DFT results

PBEsol+SOC predicts that rhombohedral ErScO2 (R-3m, rhombohedral) has a density of states within about 0.2 eV of the Fermi level of 1.367 states/eV per atom, a largest spin moment on one atom of 2.515 μB and a largest orbital moment on one atom, in size of 4.047 μB.